1. La2CuN3 in Immm: GGA-PBEsol aggregate shear-wave velocity VS 3.159 km/s, Debye temperature from elastic constants 429.1 K
2. Cr3Ni in Cmmm: GGA-PBEsol aggregate shear-wave velocity VS 3.469 km/s, Debye temperature from elastic constants 522.3 K
3. ordered LiIn0.5Ga0.5Se2 in I-42m: DFT-LDA aggregate shear-wave velocity VS 1.844 km/s, Debye temperature from elastic constants 216.2 K
4. NaLiSe in Cmme: GGA-PBEsol aggregate shear-wave velocity VS 1.830 km/s, Debye temperature from elastic constants 207.3 K
5. Rb3K2CuAsP in R-3m, R-3m ordering, 100% unlike pairs: GGA-PBEsol aggregate shear-wave velocity VS 1.635 km/s, Debye temperature from elastic constants 173.0 K
6. Pt2PdMn3 in P3m1: r²SCAN (remark: not the ground state) aggregate shear-wave velocity VS 1.968 km/s, Debye temperature from elastic constants 265.4 K
7. Ba2PtCu in P21/m: r²SCAN aggregate shear-wave velocity VS 1.437 km/s, Debye temperature from elastic constants 152.0 K
8. LaAu4Al3 in P4/mmm, with the lattice vectors of LaAu4Ga3: HISS aggregate shear-wave velocity VS 1.780 km/s, Debye temperature from elastic constants 219.4 K
9. Sc3SbTe2 in C2/m, ordered C2/m structure: PET-OMat-S (machine-learned potential) aggregate shear-wave velocity VS 2.269 km/s, Debye temperature from elastic constants 255.7 K
10. TaMoCo5Pt in C2: PET-OMat-S (machine-learned potential) aggregate shear-wave velocity VS 3.064 km/s, Debye temperature from elastic constants 438.5 K
11. Al4GaN5 in I-4: GGA-PBEsol aggregate shear-wave velocity VS 5.490 km/s, Debye temperature from elastic constants 825.1 K
12. Zr3TaC2 in C2/m: GGA-PBEsol aggregate shear-wave velocity VS 2.842 km/s, Debye temperature from elastic constants 376.7 K
13. MgMn4S3Se2 in R3m: GGA-PBEsol (remark: not the ground state) aggregate shear-wave velocity VS 1.968 km/s, Debye temperature from elastic constants 232.9 K
14. RuNiAl in P3m1: GGA-PBEsol aggregate shear-wave velocity VS 3.493 km/s, Debye temperature from elastic constants 494.0 K
15. MnCo2In3 in P4/mmm: r²SCAN aggregate shear-wave velocity VS 2.223 km/s, Debye temperature from elastic constants 291.3 K
16. PuGa3 in Pm-3m: DFT-LDA aggregate shear-wave velocity VS 2.493 km/s, Debye temperature from elastic constants 314.5 K